Task: estimate the r²SCAN+U result for V3Nb6O11 in #164.
Answer: volume per atom 11.5 Å^3/atom